First-principles data

Compound; Case; Functional; Remark; Result
In2O3 with an amorphous structure; O atom (bonded to 4 In at 2.07 to 2.47 Å), no defects, quench #1; LAK on r2SCAN geometries; "such values missed their lab check; a learned potential made the glass"; oxygen-17 quadrupolar coupling C_Q 5.22 MHz
amorphous InGaZnO_x (In/Ga/Zn molar ratio 3/1/2); "O atom (bonded to 3 In; 3.32 Å from the defect) at interstitial H (charge +1; as a hydroxyl; nearest metals In at 2.6 Å, In at 2.6 Å, In at 2.7 Å, Ga at 2.8 Å and Ga at 2.9 Å)"; r2SCAN meta-GGA; "such values missed their lab check; a learned potential made the glass"; "oxygen-17 quadrupolar coupling C_Q 4.48 MHz; EFG asymmetry parameter η 0.45"